Computed values

Formula & Symmetry & Case & Functional & Remark & Result \\
\hline
ZnO & No. 186 & wurtzite-type, shear along [1-100] on (0001) superimposed on a constant 4 GPa hydrostatic pressure, other stresses relaxed, stress and strain excluding the hydrostatic preload & r²SCAN & not checked against measurements & ideal shear strength (ISS) taken as the first peak in true stress 7.21 GPa; γ_eng at τ_peak 31.5 % \\
ZrC & Fm-3m & in shear on (111) along [11-2], other stresses relaxed & GGA-PBEsol & the same calculation in r2SCAN missed its lab check; in r2SCAN an instability sets in before the peak & ideal shear strength (ISS) taken as the first peak in true stress 50.9 GPa \\
CoAl & No. 221 & under (001)[100] shear, all other stress components relaxed & GGA-PBEsol & the same calculation in r2SCAN missed its lab check & ideal shear strength (ISS) taken as the first peak in true stress 28.0 GPa \\